Calculated properties

Within DFT (r2SCAN), monoclinic Na4NiPdP4 (C2/m) is found to have a calculated VBM–CBM gap of 0.33 eV.

Within hybrid DFT (HSE06), triclinic PdSe6Br2 (P-1) is found to have a calculated VBM–CBM gap of 1.49 eV.